Simulation summary

- Si0.5Ge0.5(100)-(2×1), with one H on each dimer atom, recoil ejection of H from the surface, kick along the outward normal to the H atom, which has 1 H-Ge bond to the surface and is outermost, 1.22 nm² cell at 0 K: r2SCAN length of its H-Ge bond to the surface (before the kick) 1.54 Å, Bader charge of the kicked H (before the kick) -0.28 e